First-principles data

* alpha-cristobalite SiO2 [P41212], (110) surface, 10.5 Å film: HSE06@PBE electron affinity (EA) 2.86 eV [experiment: SiO2 (amorphous): electron affinity = 0.9 eV (300 K, approximate)]
* tetragonal GeSc2Te4 (1 0 0) [I-4m2, no. 119], 5.8 Å thin film: HSE06 electron affinity (EA) 3.86 eV
* cubic Cs2I6Pt (1 1 1) [Fm-3m, no. 225], 13.0 Å thin film: PBEsol electron affinity (EA) 4.77 eV
* rock-salt ILi (1 1 0), 10.5 Å thin film: HSE06@PBE electron affinity (EA) 1.82 eV [experiment: ILi (Fm-3m): electron affinity = 1.4 eV]
* monoclinic MoSeTe [Cm, no. 8], 2D sheet, 1-layer: HSE06@PBE (remark: doubtful) electron affinity (EA) 3.74 eV
* rhombohedral ordered In0.5Al0.5P0.5As0.5 (11-20) [R3m, no. 160], 8.1 Å thin film: WC electron affinity (EA) 4.02 eV
* trigonal BaMg2P2 (11-20) [P-3m1, no. 164], 8.8 Å thin film: PBE0@PBE electron affinity (EA) 2.01 eV
* B2 ClCs (1 1 0), 17.3 Å thin film: revPBE electron affinity (EA) 0.87 eV
* Sb2Te3 [R-3m], sheet, 3 layers: PBE+D3(BJ) electron affinity (EA) 4.32 eV
* Al3PAs2 [P3m1], (11-20) surface, 6.0 Å film: PBE electron affinity (EA) 5.05 eV
* Sr2FeH6 [Fm-3m], (111) surface, 17.2 Å film: HSE06 (remark: doubtful) electron affinity (EA) 1.01 eV
* orthorhombic Cs2O (0 0 1) [Pnnm, no. 58], 8.4 Å thin film: PBEsol electron affinity (EA) 1.29 eV [experiment: Cs2O (R-3m): electron affinity = 0.6 eV (n-type)]
* orthorhombic AlAsIn2Sb2 (0 1 0) [Imm2, no. 44], 13.2 Å thin film: HSE06@PBE electron affinity (EA) 3.86 eV
* orthorhombic ordered Ga0.2Al0.8As (1 0 0) [Imm2, no. 44], 8.1 Å thin film: r²SCAN electron affinity (EA) 4.06 eV
* tetragonal Bi2O2Se (1 0 1) [I4/mmm, no. 139], 11.1 Å thin film: r²SCAN+D4 electron affinity (EA) 3.00 eV
* CuPt-ordered In0.5Ga0.5P (11-20) [R3m, no. 160], 8.1 Å thin film: PBE0@PBE electron affinity (EA) 3.33 eV
* rhombohedral N2SnZn (11-20) [R3m, no. 160], 6.8 Å thin film: LDA electron affinity (EA) 5.13 eV
* cubic LiNZn (1 1 0) [F-43m, no. 216], 5.2 Å thin film: RPBE+D3 electron affinity (EA) 3.26 eV
* Mg2Be4P3N [Cm], (010) surface, 5.3 Å film: vdW-DF-cx electron affinity (EA) 4.15 eV
* rhombohedral ordered Mg0.75Zn0.25O (11-20) [R-3m, no. 166], 6.0 Å thin film: PBE electron affinity (EA) 3.44 eV
* GeSb2Te4 [R-3m], (0001) surface, 12.9 Å film: PBEsol electron affinity (EA) 4.03 eV
* orthorhombic Sb2Se3 [Pnma, no. 62], 2D sheet, 1-layer: PBEsol+D3(BJ) electron affinity (EA) 4.38 eV [experiment: Sb2Se3 (Pnma): electron affinity = 4.15 eV]
* baddeleyite-type NbNO [P21/c], (001) surface, 5.1 Å film: LDA electron affinity (EA) 5.51 eV
* hexagonal HgS (10-10) [P63mc, no. 186], 3.6 Å thin film: LDA electron affinity (EA) 4.42 eV